According to r²SCAN+U with independent particles and r²SCAN+U's gap, Mg8V5O16 (P-1, No. 2) (gap: own, wavelength: 589, thickness: 50) has an absorption coefficient at 589 nm of 4.98 per μm, a limiting solar efficiency of a film 50 nm thick of 9.6 % and an electronic permittivity by independent particles of 4.53.